When tetragonal Mg2RhSi2 (space group P4/mbm, tetragonal) is calculated with DFT-r2SCAN, the CIELAB lightness L* is 74, the color coordinate a* is 1, the CIELAB b* is -1 and the C*ab is 1.